Computed values

At the ωB97X-D3(BJ) level, gaseous P(iPr)Cl2⁻ (doublet, anion of: dichloro(isopropyl)phosphine) shows a distance between the central P atom and a coordinating C atom of 1.871 angstrom, a shortest distance from the central phosphorus atom to a ligand chlorine atom of 2.325 angstrom, a center-to-ligand d_max(P–Cl) of 2.429 angstrom, a θ_min(C–P–Cl) of 89 degrees, a ∠(C–P–Cl)_max of 92 degrees and a bond angle ∠(Cl–P–Cl) of 157 degrees.